DFT results

When GaIr5Ti2B2 [P4/mbm] is calculated with r²SCAN, the minimum iridium–boron bond distance d_min is 2.18 angstrom, the minimum iridium–gallium bond distance d_min is 2.58 angstrom and the minimum titanium–boron bond distance d_min is 2.58 angstrom. When Al3WSc2 [P63/mmc] is calculated with r²SCAN, the imaginary dielectric function ε_2 (interband only) at 0.5 eV is 50, the imaginary dielectric function ε_2 (interband only) at 0.75 eV is 45, the imaginary dielectric function ε_2 (interband only) at 1 eV is 34, the imaginary dielectric function ε_2 (interband only) at 1.25 eV is 24, the imaginary dielectric function ε_2 (interband only) at 1.5 eV is 23 and the imaginary dielectric function ε_2 (interband only) at 2 eV is 23. We ran r²SCAN on Y3Ni4Ga4 [I-43m] and found that its λ at the reflectance dip is 520 nm and its dip reflectance is 44 %. When CrAgP2Se6 [C2] is calculated with r²SCAN+rVV10, the average QTAIM atomic volume of Ag is 19.0 Å^3, the average QTAIM atomic volume of Cr is 11.1 Å^3, the average QTAIM atomic volume of P is 14.8 Å^3 and the average QTAIM atomic volume of Se is 28.9 Å^3. When MgP4 [P21/c] is calculated with r²SCAN, the average net Bader charge per Mg atom is 1.65 e and the average net Bader charge per P atom is -0.41 e. When YTiP2O8 [C2] is calculated with r²SCAN+U, the second-order elastic constant C11 is 93.6 GPa, the second-order elastic constant C12 is 16.8 GPa, the second-order elastic constant C13 is 51.9 GPa, the second-order elastic constant C22 is 181 GPa, the second-order elastic constant C23 is 95.9 GPa and the second-order elastic constant C33 is 162 GPa. When KHg2SeBr8 [P-1] is calculated with r²SCAN+rVV10, the minimum mercury–bromine bond distance d_min is 2.46 angstrom, the minimum selenium–bromine bond distance d_min is 2.54 angstrom and the minimum potassium–bromine bond distance d_min is 3.13 angstrom. When In5Au2La4 [P2/m] is calculated with r²SCAN, the 5d orbital population per La atom (occupied states) is 2.2, the lanthanum 5d band centre (filled states only, Fermi level at zero) is -2.17 eV, the 4f orbital population per La atom (occupied states) is 0.2, the lanthanum 4f band centre (filled states only, Fermi level at zero) is -1.50 eV, the 5d orbital population per Au atom (occupied states) is 9.5 and the gold 5d band centre (filled states only, Fermi level at zero) is -5.03 eV.